Ga3AlO6 (Cm), +2% uniaxial strain along [001], other dimensions held / GFN1-xTB (tight binding) / strain energy E_s 3.063 meV atom⁻¹ / stress along the uniaxial loading direction (positive for tension) 4.367 GPa
NbTi2Si6 (C222) / MACE-MPA-0 (machine-learned potential) / mean atomic volume 14.3 Å³/atom